{"compound": "amorphous Ga-Zn oxide (Ga:Zn = 1:5)", "system": "Zn atom (bonded to 4 O; 2.85 Å from the defect) at an O vacancy holding one H (charge +1; as H on metal; the missing O was bonded to 1 Ga and 3 Zn; nearest metals Zn at 1.9 Å, Ga at 2.0 Å, Zn at 2.0 Å, Zn at 2.4 Å and Zn at 3.1 Å)", "method": "HSE06 on r2SCAN geometries", "remark": "such values missed their lab check; a learned potential made the glass", "C_Q(⁶⁷Zn) [MHz]": -29.1}
{"compound": "amorphous In-Zn mixed oxide with a molar In-to-Zn ratio of 1:3", "system": "Zn atom (bonded to 5 O at 2.01 to 2.30 Å), pristine, quenched model 6", "method": "r²SCAN", "remark": "such values missed their lab check; a learned potential made the glass", "C_Q(⁶⁷Zn) [MHz]": -14.3, "EFG tensor asymmetry": 0.84}
{"compound": "amorphous In-Zn mixed oxide with a molar In-to-Zn ratio of 2:1", "system": "Zn atom (bonded to 4 O at 1.90 to 2.11 Å), pristine, quenched model 7", "method": "HSE06 on r2SCAN geometries", "remark": "such values missed their lab check; a learned potential made the glass; the sign means little, as η is near 1", "C_Q(⁶⁷Zn) [MHz]": -22.8}
{"compound": "non-crystalline In–Ga–Zn oxide with [In]:[Ga]:[Zn] = 1:4:1", "system": "Zn atom (bonded to 4 O at 1.94 to 2.06 Å), pristine, quenched model 7", "method": "HSE06 on r2SCAN geometries", "remark": "such values missed their lab check; a learned potential made the glass", "C_Q(⁶⁷Zn) [MHz]": -23.2}
{"compound": "amorphous InGaZnO4 (cooled at 3 K/ps)", "system": "Zn atom (bonded to 4 O; 3.03 Å from the defect) at an O vacancy (charge +2; the missing O was bonded to 1 Ga and 2 Zn; nearest metals Zn at 2.2 Å, Ga at 2.7 Å, Zn at 2.8 Å, Zn at 3.0 Å and Ga at 3.5 Å)", "method": "LAK on r2SCAN geometries", "remark": "such values missed their lab check; a learned potential made the glass; includes a lasting rearrangement of the glass", "C_Q(⁶⁷Zn) [MHz]": 29.3}
{"compound": "non-crystalline In–Ga–Zn oxide with [In]:[Ga]:[Zn] = 2:1:3", "system": "Zn atom (bonded to 4 O at 1.94 to 2.14 Å), pristine, quenched model 3", "method": "r²SCAN", "remark": "such values missed their lab check; a learned potential made the glass", "C_Q(⁶⁷Zn) [MHz]": -20.9, "EFG tensor asymmetry": 0.85}
{"compound": "non-crystalline In–Ga–Zn oxide with [In]:[Ga]:[Zn] = 1:3:6", "system": "Zn atom (bonded to 5 O; to 4 O without the defect; 2.45 Å from the defect) at interstitial H (charge -1; as a hydroxyl; nearest metals Zn at 2.5 Å, Ga at 2.5 Å, Zn at 2.5 Å, Ga at 2.7 Å and Zn at 3.0 Å)", "method": "LAK on r2SCAN geometries", "remark": "such values missed their lab check; a learned potential made the glass; metals trap two of the electrons, and in HSE06 such forms are almost never as stable as charge +1; includes a lasting rearrangement of the glass", "C_Q(⁶⁷Zn) [MHz]": 22.0}
{"compound": "amorphous In-Ga-Zn oxide (In:Ga:Zn = 1:1:4)", "system": "Zn atom (bonded to 4 O; 3.47 Å from the defect) (the higher in coupling of 2 such) at an O vacancy (charge 0; the missing O was bonded to 2 Ga and 2 Zn; nearest metals Ga at 1.5 Å, Ga at 1.6 Å, Zn at 2.5 Å, Zn at 2.8 Å and Zn at 3.3 Å)", "method": "LAK on r2SCAN geometries", "remark": "such values missed their lab check; a learned potential made the glass; includes a lasting rearrangement of the glass", "C_Q(⁶⁷Zn) [MHz]": 12.5}
{"compound": "amorphous In-Zn mixed oxide with a molar In-to-Zn ratio of 1:5", "system": "Zn atom (bonded to 4 O; 3.24 Å from the defect) at an O vacancy holding one H (charge -1; as H on metal; the missing O was bonded to 1 In and 3 Zn; nearest metals Zn at 1.7 Å, Zn at 1.9 Å, In at 2.1 Å, Zn at 2.6 Å and Zn at 2.9 Å)", "method": "r²SCAN", "remark": "such values missed their lab check; a learned potential made the glass; it may ionize in a larger cell; metals trap two of the electrons, and in HSE06 such forms are almost never as stable as charge +1; the sign means little, as η is near 1", "C_Q(⁶⁷Zn) [MHz]": 19.2, "EFG tensor asymmetry": 0.99}
{"compound": "amorphous Ga-Zn mixed oxide with a molar Ga-to-Zn ratio of 1:1", "system": "Zn atom (bonded to 4 O at 1.90 to 2.11 Å), pristine, quenched model 6", "method": "HSE06 on r2SCAN geometries", "remark": "such values missed their lab check; a learned potential made the glass", "C_Q(⁶⁷Zn) [MHz]": -27.7}
{"compound": "amorphous In-Zn mixed oxide with a molar In-to-Zn ratio of 5:1", "system": "Zn atom (bonded to 4 O; 2.24 Å from the defect) at interstitial H (charge -1; as a hydroxyl; nearest metals Zn at 2.2 Å, In at 2.3 Å, In at 2.6 Å, In at 2.8 Å and In at 3.4 Å)", "method": "HSE06 on r2SCAN geometries", "remark": "such values missed their lab check; a learned potential made the glass; it may ionize in a larger cell; metals trap two of the electrons, and in HSE06 such forms are almost never as stable as charge +1", "C_Q(⁶⁷Zn) [MHz]": -21.9}
{"compound": "non-crystalline In–Ga–Zn oxide with [In]:[Ga]:[Zn] = 2:3:1", "system": "Zn atom (bonded to 5 O; to 4 O without the defect; 2.61 Å from the defect) at interstitial H (charge +1; as a hydroxyl; nearest metals Ga at 2.5 Å, Zn at 2.6 Å, Zn at 2.8 Å, In at 2.9 Å and In at 2.9 Å)", "method": "LAK on r2SCAN geometries", "remark": "such values missed their lab check; a learned potential made the glass", "C_Q(⁶⁷Zn) [MHz]": 21.9}
{"compound": "amorphous In-Zn mixed oxide with a molar In-to-Zn ratio of 1:2", "system": "Zn atom (bonded to 4 O; 3.81 Å from the defect) at an O vacancy holding one H (charge +1; as H on metal; the missing O was bonded to 3 Zn; nearest metals Zn at 1.7 Å, Zn at 1.8 Å, Zn at 2.7 Å, Zn at 2.9 Å and Zn at 3.2 Å)", "method": "HSE06 on r2SCAN geometries", "remark": "such values missed their lab check; a learned potential made the glass; the sign means little, as η is near 1", "C_Q(⁶⁷Zn) [MHz]": -15.5}
{"compound": "amorphous Ga-Zn mixed oxide with a molar Ga-to-Zn ratio of 5:1", "system": "Zn atom (with a share of the trapped electrons; neighbours O at 1.95, 2.05 and 2.06 Å; nearest metal Ga at 2.46 Å; 4.11 Å from the defect) at interstitial H (charge -1; as a hydroxyl; nearest metals Ga at 2.4 Å, Ga at 2.5 Å, Zn at 2.8 Å, Ga at 2.9 Å and Ga at 3.0 Å)", "method": "LAK on r2SCAN geometries", "remark": "such values missed their lab check; a learned potential made the glass; metals trap two of the electrons; includes a lasting rearrangement of the glass; the sign means little, as η is near 1", "C_Q(⁶⁷Zn) [MHz]": 19.2, "EFG tensor asymmetry": 0.92}
{"compound": "amorphous In-Ga-Zn oxide (In:Ga:Zn = 5:1:6)", "system": "Zn atom (neighbours O at 1.91, 1.95 and 2.00 Å; H at 1.71 Å; nearest metal Ga at 2.82 Å; 1.71 Å from the defect) at an O vacancy holding one H (charge -1; as H on metal; the missing O was bonded to 2 In and 2 Zn; nearest metals Zn at 1.8 Å, In at 1.9 Å, In at 1.9 Å, Zn at 2.5 Å and Zn at 3.1 Å)", "method": "HSE06 on r2SCAN geometries", "remark": "such values missed their lab check; a learned potential made the glass; the structure isn't a minimum in HSE06; metals trap two of the electrons, and in HSE06 such forms are almost never as stable as charge +1; the sign means little, as η is near 1", "C_Q(⁶⁷Zn) [MHz]": -21.7, "EFG tensor asymmetry": 0.86}
{"compound": "amorphous Ga-Zn oxide (Ga:Zn = 2:1)", "system": "Zn atom (bonded to 4 O; 3.48 Å from the defect) at an O vacancy holding one H (charge +1; as H on metal; the missing O was bonded to 2 Ga and 2 Zn; nearest metals Ga at 2.2 Å, Zn at 2.4 Å, Ga at 2.4 Å, Zn at 2.6 Å and Ga at 3.5 Å)", "method": "LAK on r2SCAN geometries", "remark": "such values missed their lab check; a learned potential made the glass", "C_Q(⁶⁷Zn) [MHz]": 29.9}